Calculated properties

methylated a-SiO2 slab modeling SiOCH, bearing 2.8 Si-CH3 groups and 1.4 OH groups per nm², bis(ethylcyclopentadienyl)ruthenium adsorbed on a full inhibitor layer of acetic acid (bound by AcOH + OH* → C2H3O2* + H2O; 0.7 per nm²), lateral cell area: 1.45 nm²; ωB97M-V//r²SCAN+rVV10 (remark: not checked against measurements; one patch of a glass that a learned potential made; the slab may have a lower form); energy change on adsorption of the intact molecule (negative if bound) -0.79 eV
clean W(110) surface, triethylaluminium adsorbed on a full inhibitor layer of aniline (bound by aniline → C6H6N* + ½ H2; 2.0 per nm²), less one molecule per cell,, lateral cell area: 1.48 nm²; r²SCAN+rVV10 (remark: not checked against measurements); energy change on adsorption of the intact molecule (negative if bound) -2.55 eV